When HfSn2S4Se2 (P-3m1) is calculated with PET-OMat-S+D3(BJ) (machine-learned potential), the formation energy is -0.9 eV/atom. When PtCuGa2 (I-4m2) is calculated with DFT (r2SCAN), the formation energy is -0.3 eV/atom.